formula; system; functional; remark; result
C interstitial near the amorphous Al2O3/amorphous InGaZn4O7 interface; 5.7 Å into the amorphous InGaZn4O7 from interface 2, bonded to 3 O at charge +4, bonded to 1 In + 2 O at charge +2; HSE06 hybrid DFT; "one site in one model; one charge is only metastable; the glass itself may hold the carrier; includes a wider rearrangement of the stack; not converged with the cell's size; an unsure charge correction; its depth differs with its charge; this method missed its lab check"; "ε(+4/+2) − E_VBM, a-InGaZn4O7 2.65 eV; (+4/+2) charge transition level below the CBM of amorphous InGaZn4O7 -0.17 eV; ε(+4/+2) − E_VBM, a-Al2O3 2.91 eV; (+4/+2) charge transition level below the CBM of amorphous Al2O3 2.53 eV"
N substituting for O, with H added, near the a-HfO2/a-InGaZn4O7 interface; 0.5 Å deep in a-InGaZn4O7, measured from interface 1; r2SCAN meta-GGA; "one site in one model; the glass itself may hold the carrier; the passivant doesn't stay bonded at the defect; includes a wider rearrangement of the stack; its depth differs with its charge; the same calculation in HSE06 missed its lab check"; "ε(+3/+2) − E_VBM, a-InGaZn4O7 0.73 eV; ε(+3/0) − E_VBM, a-InGaZn4O7 0.71 eV"